DFT results

According to HSE06, Ta₃Se₈Br₆ in P-1, #2 has a calculated band gap of 0.0 eV.

At the r2SCAN level, MgNi₁₅Ge₄ in P4/mmm, #123 shows a volume magnetization μ_0M of 0.13 T and a spin polarization at E_F of -62 %.